* N_C defect near the polar-face SiO$_{2}$/4H-SiC interface, 6.4 Å deep in 4H-SiC from interface 1, SiO$_{2}$ on the (0001) Si face, 4-fold Si-coordinated site: DFT-r2SCAN (remark: one site in one model; shallow levels aren't counted) most stable charge state from the VBM to the CBM of 4H-SiC 1 e